* monoclinic hafnium dioxide (space group P21/c), complex formed by a Ti-for-Hf substitution and a F-for-O substitution (Ti_Hf–F_O), charge -1, spin 1, on the O site with 3 Hf at a mean 2.08 Å, about C1 symmetry, nucleus: O with 3 Hf at 2.09 to 2.18 Å and 1 Ti at 2.21 Å, 2.21 Å from the atom with the most spin: HSE06 principal ¹⁷O hyperfine value (smallest in size) 1.16 MHz, principal ¹⁷O hyperfine value (middle in size) 2.16 MHz, principal ¹⁷O hyperfine value (largest in size) 3.64 MHz, core-polarization part of the isotropic ¹⁷O hyperfine coupling 0.28 MHz
* indium gallium oxide (amorphous, 1 In per 2 Ga), O atom (bonded to 2 In and 2 Ga at 1.85 to 2.46 Å), defect-free, melt-quenched sample 7: LAK on r²SCAN geometries (remark: such values missed their lab check; a learned potential made the glass) quadrupole coupling C_Q of ¹⁷O -3.14 MHz
* bixbyite indium sesquioxide, Se-for-O substitution (Se_O), q = +4, off-site relaxation to a geometry resembling Se_i + neighboring vacancy, w/o free-carrier scattering: PBEsol (partly with r²SCAN force constants) + T-matrix and Boltzmann transport (remark: the same calculation in r2SCAN missed its lab check on dopants that give free carriers; the defect's scattering is probably a little low) lattice thermal conductivity at 300 K (1e17 defects/cm³) 12.8 W/(m K), lattice thermal conductivity at 300 K (1e18 defects/cm³) 12.6 W/(m K), lattice thermal conductivity at 300 K (1e19 defects/cm³) 11.2 W/(m K), lattice thermal conductivity at 300 K (1e20 defects/cm³) 7.07 W/(m K)
* shorted metal-ferroelectric-metal structure of Pca2_1 Hf0.5Zr0.5O2(001) with Mo(110) as top and bottom electrodes, 8 cation planes, ordered alloy, bcc Mo strained to the film, abrupt single-domain model, polarization relative to cubic fluorite, pointing from bottom to top, one extra H atom between cation planes 2 and 3 from the bottom, one per 79 Å², neutral cell: PBEsol with a finer k-mesh on r²SCAN+rVV10 geometries (remark: not checked against measurements) formation energy of the added H (relative to H2 at 0 K, uncorrected) 0.97 eV
* sinoite (disilicon dinitride oxide), Bi-for-Si substitution (Bi_Si), lowest-energy configuration for each charge state: r2SCAN (remark: not checked against measurements) lowest principal value of the elastic dipole (positive if it expands the crystal) (charge +1, Fermi level at the valence band top) 4.9 eV, middle principal value of the elastic dipole (positive if it expands the crystal) (charge +1, Fermi level at the valence band top) 7.5 eV, highest principal value of the elastic dipole (positive if it expands the crystal) (charge +1, Fermi level at the valence band top) 10.9 eV
* V_Ga near the interface of pseudomorphic Al0.5Ga0.5N on GaN(0001), 4.2 Å into GaN from interface 2, N-polarity (000-1) face of GaN touching Al0.5Ga0.5N, 4 bonds to N: HISS (remark: one site in one model; the defect moves or rebonds away from this site; the same calculation in HSE06 missed its lab check) transition level above valence band of GaN (+4/+3) 0.53 eV, transition level above valence band of GaN (+3/0) 0.99 eV
* α-cristobalite SiO2(101) with 4.9 single silanols per nm², band of the C-C stretch of CH bonded to two C and Ru (the lower in wavenumber of 2 such; one mode per cell) at the reacting site after the step O-H* + RuCpEt(CO)2 → O-Ru(C5H5)(CO)2* + C2H6, 1.6 nm² cell: r²SCAN+rVV10 (remark: such values missed their lab check in r2SCAN+rVV10; the product may have lower forms) harmonic wavenumber 1130 cm-1, harmonic wavenumber with D in place of H 1070 cm-1
* interstitial H in amorphous In-Ga-Zn oxide (In:Ga:Zn = 3:1:1), 168-atom sample no. 7: HSE06 (relaxed in HSE06) + transition-state theory with r²SCAN prefactors (remark: a learned potential made the glass; the activation energy is too high, to judge by measurements) log10 of the diffusivity's Arrhenius prefactor in cm²/s (charge +1, 100 to 400 °C) -1.1
* K adatom on freestanding monolayer 1T-HfSe2: r²SCAN+rVV10 (remark: a shallow level, mostly set by the cell's size; depends on the cell's size; such values missed their lab check) transition level above valence band (+1/0) 0.76 eV, transition level below conduction band (+1/0) 0.19 eV, transition level relative to the vacuum level (+1/0) -5.13 eV
* wurtzite gallium mononitride, complex formed by a Ca-for-Ga substitution and an As-for-N substitution (Ca_Ga–As_N), charge 0, spin 1/2, about C3v symmetry, nucleus: N with 3 Ga at 1.88 to 1.91 Å and 1 Ca at 2.19 Å, 3.52 Å from the atom with the most spin, mean of 3 alike: HSE06 principal ¹⁴N hyperfine value (smallest in size) 0.41 MHz, principal ¹⁴N hyperfine value (middle in size) 0.44 MHz, principal ¹⁴N hyperfine value (largest in size) 3.66 MHz, core-polarization part of the isotropic ¹⁴N hyperfine coupling -0.96 MHz
* substitutional Co on Al sites at the Al3Sc(111)/TiN(111) interface (Ti-terminated TiN), areal solute density 1/0.87 nm⁻², commensurate 1:4 surface cells, θ = 0°, ε(TiN) = -3.4%, -3.4%: RPBE (remark: not checked against measurements; an idealized interface, with no sites tried inside the TiN) segregation energy from a substitutional site in bulk Al3Sc (negative if bound) (most stable site) 0.27 eV
* amorphous Si3N4 with 4.3 NH2 and 4.3 NH per nm², etch step (*N)2(*NH)Si(NH2) + HF(g) → (*N)(*NH)SiF(NH2) + *NH (HF breaking the Si-N back bond (to *N)), at the Si that starts bonded to N at 1.71, N at 1.71, N at 1.81 and N at 1.85 Å, whose 1.85 Å bond breaks, 1.16 nm² cell: transition-state theory on rev-vdW-DF2//r²SCAN+rVV10 (remark: r2SCAN+rVV10 missed its lab check on barriers; a higher saddle may lie on the way; its edge-sharing tetrahedra may be unusually reactive; one patch of a glass that a learned potential made; one site of one small amorphous model; the surface is metastable, as it has a lower form) log10 of the rate of crossing the barrier in s⁻¹ (from the gas at 1 Torr, per free site, 250 °C) -2.4, log10 of the rate of crossing the barrier in s⁻¹ (from the gas at 1 Torr, per free site, 600 °C) -0.3, log10 of the rate constant of crossing the barrier in s⁻¹ (from the adsorbed state, 25 °C) -10.6, log10 of the rate constant of crossing the barrier in s⁻¹ (from the adsorbed state, 250 °C) -0.5, log10 of the rate constant of crossing the barrier in s⁻¹ (from the adsorbed state, 600 °C) 4.9
* otherwise H-covered 3C-SiC(001)-2×1, reaction SiH4(g) → SiH3* + H* (dissociative adsorption) at the two atoms of one dimer (bare Si and bare Si), 1.52 nm² surface cell: r²SCAN+rVV10 zero-point correction to the activation barrier (from the adsorbed state) -0.03 eV, zero-point correction to the transition-state energy (relative to the separated reactants) 0.04 eV, zero-point correction to the adsorption energy before reaction 0.07 eV, zero-point correction to the reaction energy (from the separated reactants to the product) 0.11 eV
* AlCl3(a) → AlCl2(a) + Cl(a) on Al-terminated Al3Ta(110) predosed to a coverage of 7.2 Br atoms/nm², surface cell area 1.4 nm²: rev-vdW-DF2 (remark: this method missed its lab check on clean surfaces' barriers; the surface itself rearranges; the layer has a lower arrangement that the search missed; may include a further rebuilding of the surface) activation barrier from the adsorbed reactant 0.82 eV
* bare Ru(0001), band of the skeletal bend at N bonded to two C and two Ru (mixed with the skeletal bend at Ru bonded to N and 9 Ru; torsion of CH3 bonded to N; the lower in wavenumber of 2 such; one mode per cell) at the reacting site after the step Ta(NMe2)5 → Ta(NMe2)4* + NMe2*, 1.0 nm² cell: r²SCAN+rVV10 (remark: such values missed their lab check in r2SCAN+rVV10; the product may have lower forms) harmonic wavenumber 321 cm-1, harmonic wavenumber with D in place of H 301 cm-1
* nickel monosilicide (space group Pnma), pair of off-center substitutional C atoms on Ni sites, MnP prototype, supercell of 96 sites, d = 5.11 Å, d_site = 4.08 Å, no host neighbours in common, both C next to 4 Si and 1 Ni each: PBEsol on rescaled r²SCAN geometries (remark: not checked against measurements; may include binding to the vacancy beside C; the interaction reaches far, so further shells and periodic images may matter) binding energy (positive if they attract) 0.156 eV
* indium gallium oxide (amorphous, 1 In per 5 Ga), O atom (neighbours Ga at 1.92 Å (which has 5 O), In at 2.05 Å (6 O), In at 2.08 Å (6 O); H at 2.19 Å; 2.19 Å from the defect) at interstitial H (charge -1; as H on metal; nearest metals Ga at 1.5 Å, In at 2.3 Å, Ga at 2.3 Å, Ga at 3.5 Å and Ga at 3.5 Å): r2SCAN (remark: not checked against measurements; a learned potential made the glass; usually not the lowest form at this charge; includes a lasting rearrangement of the glass; without the cell's charged background, about 0.2 eV higher per unit of positive charge; with the core hole its sign may differ) initial-state O 1s binding-energy shift (relative to its element's mean in the defect-free film) -0.39 eV, initial-state O 1s binding-energy shift (relative to the same atom without the defect) -0.66 eV
* BiSbTe3 (space group P2/m), Mn-for-Bi substitution (Mn_Bi), ordered alloy: DD-RSH-CAM (remark: this charge state isn't settled) distance from the Mn atom to its nearest neighbour, Te (charge -1) 2.94 Å, displacement of the Mn atom from the lattice site (charge -1) 0.13 Å
* reaction 3 Ni(CH2CHCH2)2(g) + AlCl3(g) + 9/2 H2(g) → Ni3Al(s) + 6 CH3CHCH2(g) + 3 HCl(g): ωB97M-V with measured sublimation enthalpies and rev-vdW-DF2's formation energy of the solid (remark: this method missed its lab check) reaction enthalpy at 298 K -5.49 eV
* pristine Cu(111), surface Cu atom (bonded to 9 Cu, and to Cl of the adsorbate; 0.2 Å above the adsorbate-free surface's top heavy atom; one of 3 alike) beside intact adsorbed InCl3, adsorbate coverage of 1.14 per nm²: RPBE ΔSCF on r²SCAN+rVV10 geometries (remark: its lab check passed, but had no case like this; at best metastable, as a reacted form is lower) core-level Cu 2p3/2 binding energy (from the Fermi level, calibrated to one measured line) 932.45 eV, core-level Cu 2p3/2 binding-energy shift (relative to the substrate's own line) -0.36 eV
* gallium zinc oxide (amorphous, 1 Ga per 5 Zn), O atom (neighbours Ga at 1.88 Å (which has 4 O), Zn at 2.01 Å (4 O), Zn at 2.06 Å (4 O), Zn at 2.17 Å (4 O)), sample 1, generated by quenching, no defect introduced, smeared by 1 eV, energy axis anchored to the peak position measured for ZnO: r²SCAN with a full core hole (remark: not checked against measurements; a learned potential made the glass) peak cross-section of the O K-edge absorption (1st of 2 peaks) 1.12 Mb, peak cross-section of the O K-edge absorption (2nd of 2 peaks) 0.97 Mb
* outward H diffusion at the Si-terminated h-MoSi2(10-11) surface, H loading 9.8 atoms/nm² (7 per cell), one atom—the most weakly bound—moving from its preferred site 2.15–4.3 Å deep to its preferred site ≤ 2.15 Å deep, rest of the layer on the surface, without tunneling: rev-vdW-DF2 + harmonic transition-state theory (remark: not checked against measurements) log10 of the rate constant in s⁻¹ (200 °C) 9.0, log10 of the rate constant in s⁻¹ (300 °C) 9.8, log10 of the rate constant in s⁻¹ (400 °C) 10.3
* first intermediate in the aqueous cleavage of the Si-N bond of Si(NH2)(OH)2-N(SiH3)2 (a cluster model of silicon nitride) by H3PO4 with H3O⁺, 3 further explicit waters, etchant at 1 mol/L, its parts already together, associative path; at this point: adduct: B3LYP-D4/C-PCM Si-N distance (bond to the leaving group) 1.745 Å
* aqueous cleavage of the Hf-O bond of Hf(OH)3-OZr(OH)3 (a cluster model of doped or mixed HfO2) by water, hydrolyzed in pure water, 3 more waters included explicitly: LC-ωPBE-D3(BJ)/SMD//B3LYP-D4 (remark: this method missed its lab check; the change with temperature is unreliable; the metal has fewer neighbors than in many solids, so may react far more easily than its film; the metal may hold too few waters; ωB97M-V's barriers on metals are below measured ones; forms with a further bridge, which can be much lower, were left out) log10 of the Eyring rate per bond in s⁻¹ (80 °C, in pure water) 4.8, log10 of the Eyring rate per bond in s⁻¹ (160 °C, in pure water) 6.1
* 2H-aluminium nitride, complex formed by a Ge-for-Al substitution and a C-for-N substitution (Ge_Al–C_N), charge -1, spin 1/2, about Cs symmetry, nucleus: Al with 4 N at 1.86 to 1.92 Å, 3.15 Å from the atom with the most spin: r²SCAN on HSE06 geometries (remark: this charge is never the stable one; the isotropic part lacks core polarization) isotropic ²⁷Al hyperfine coupling a 15.4 MHz, axial ²⁷Al hyperfine coupling b (A∥ = a + 2b) 1.69 MHz
* indium zinc oxide (amorphous, 5 In per 1 Zn), In atom (bonded to 5 O; to 6 O without the defect; 2.26 Å from the defect) at an O vacancy with one H 2.8 Å away (charge -1; as H on metal; the missing O was bonded to 3 In; the metals nearest to the vacant site are In at 1.5 Å, In at 1.9 Å, In at 2.3 Å, In at 2.8 Å and In at 3.4 Å): r2SCAN (remark: such values missed their lab check, which had only other elements; a learned potential made the glass; metals trap two of the electrons, and in HSE06 such forms are almost never as stable as charge +1) quadrupole coupling C_Q of ¹¹⁵In -139 MHz, field-gradient asymmetry η 0.64
* 4H-SiC (P63mc) with a substitutional Be concentration of 1.3×10²¹/cm³ (2.78% of C lattice sites), uncharged dopants in a regular array, each on a quasi-cubic site next to 4 silicon atoms, r2SCAN lattice as before doping, 3m symmetry at the dopant, SOC ignored: TASK on r²SCAN geometries (remark: not checked against measurements; another form is close in energy, and other methods may prefer it; the valence band edge is ill-defined) theoretical mean energy of the minority-spin Be p level in the gap (above the valence band edge) 1.05 eV, theoretical bottom of the minority-spin Be p level in the gap (above the valence band edge) 0.82 eV, theoretical top of the minority-spin Be p level in the gap (above the valence band edge) 1.36 eV, filling of the minority-spin Be p level in the gap 64 %, share on Be of the minority-spin Be p level in the gap 26 %
* bare rutile SnO2(110), ordered monolayer of the carboxylic acid C13H26O2 (R-COOH → RCOO* + H*, R = dodecyl, H* on a surface anion), 4.66 molecules per nm², 2 per cell: rev-vdW-DF2 (remark: sensitive to the slab's thickness; not every molecule is bonded to the surface; protons moved, so the layer isn't quite the equation's product) number of gauche bonds in the tails 0 per cell, mean number of bonds to the surface 1 per molecule, mean bond length from the molecule's O to the surface's Sn 2.17 Å
* gas-phase protolysis Ru(CH2CHCH2)2(cod) + HCOOH → Ru(CH2CHCH2)(HCOO)(cod) + CH3CHCH2, cod: 1,5-cyclooctadiene: ωB97X-D3(BJ) Ru-O distance (new bond in the first product) 2.17 Å, Ru-O Mayer bond order (new bond in the first product) 0.90, Hirshfeld charge on the Ru in the first product 0.46 e, H-C distance (new bond in the second product) 1.10 Å, H-C Mayer bond order (new bond in the second product) 0.96
* aqueous cleavage of the Si-O bond of Si(OH)2-O in the ring Si(OH)2O(Si(OH)2O) (a cluster model of strained SiO2) by H3PO4, 3 extra explicit H2O, [etchant] = 1 M, associative pathway: PBE0-D3(BJ)/SMD//B3LYP-D4 (remark: this method missed its lab check) Gibbs energy of the first intermediate relative to the separated reactants (adduct, 25 °C) -5.7 kJ/mol
* gas-phase dissociative electron attachment e⁻ + BMe2(dmae) → BMe(dmae) + CH3⁻, dmae: 2-dimethylaminoethoxo: B2GP-PLYP-D3(BJ)//ωB97X-D3(BJ) (remark: not checked against measurements) thermochemical threshold energy at 0 K 4.07 eV
* the reaction SiBr2Cl2* → SiBrCl2* + Br* on Si-terminated ZrSi2(021) (axes c < a < b): harmonic transition-state theory on r²SCAN+rVV10//rev-vdW-DF2 (remark: the same calculation in rev-vdW-DF2 missed its lab check on barriers; DFT didn't follow the whole path) log10 of the forward rate constant in s⁻¹ (200 °C) 9.8, log10 of the forward rate constant in s⁻¹ (300 °C) 10.3, log10 of the forward rate constant in s⁻¹ (400 °C) 10.6, log10 of the backward rate constant in s⁻¹ (300 °C, per site at unit coverages) -6.9, log10 of the reaction probability per collision from the gas (300 °C) -3.0